Calculated properties

PBEsol gives an As$_\text{Te}$ center (next to 3 Cd and 1 Hg) in trigonal Cd$_2$HgSeTe$_2$ [#156] (25% As) a calculated HOMO-LUMO gap of 0.000 eV.

GFN1-xTB (tight binding) predicts that a neutral W vacancy (next to 6 S) in W2Mo2S5Se3 [P3m1] (36-atom cell) (remark: doubtful: it relaxed to a cell whose proportions differ from the given one's by over 8%) has a calculated HOMO-LUMO gap of 0.000 eV.

PBE0 predicts that an Al$_\text{Si}$ center in cubic HfSiO$_4$ [#216] (1 in 4) has a calculated HOMO-LUMO gap of 0.000 eV, a net magnetic moment of the simulation cell (spin only) of 1 μ_B and a max. atomic spin moment m$_s$ of 0.159 μ_B.

PW91 gives an O$_\text{N}$ center (next to 1 Mg and 3 Sn) in trigonal MgSnN$_2$ [#156] (25% O) a calculated HOMO-LUMO gap of 0.000 eV.

PBE+D3(BJ) predicts that a Sb$_\text{Sn}$ center in monoclinic SnPtS$_2$Se$_2$ [#6] (1 in 4) has a calculated HOMO-LUMO gap of 0.000 eV.

LDA gives Zn3SSeTe [P3m1] a calculated HOMO-LUMO gap of 0.120 eV.

r2SCAN gives a V$_\text{Ge}$[0] center in zinc-blende Si$_{0.5}$Ge$_{0.5}$ (32-atom cell) a calculated HOMO-LUMO gap of 0.000 eV.

r2SCAN+rVV10 predicts that a neutral Al-on-As antisite (next to 1 Al and 3 In) in InAlAs2 [Ima2] (32-atom cell) (remark: doubtful: the moment doesn't fit the electron count, so bands are partly filled on this k-mesh) has a calculated HOMO-LUMO gap of 0.000 eV.